LaBiFe2O6 (space group R3), +0.8% biaxial strain in the (0001) plane by GGA-PBEsol → magnetization M 0.60 μB per atom
HgMnTe2 (space group Cm), on the lattice of CdMnTe2 by WC → magnetization M 0.00 μB per atom